[r2SCAN] cubic OsAl (#221), Ar interstitial defect (Ar_i), preferred site, Ar with 4 Al and 2 Os as neighbors, host Os displaced from regular lattice positions: Ar vibrational energy ħω (lowest of three modes, frozen host lattice) = 29 meV, intermediate ħω of the three localized Ar modes in a rigid host lattice = 30 meV, highest vibrational mode energy ħω of Ar (host atoms fixed) = 51 meV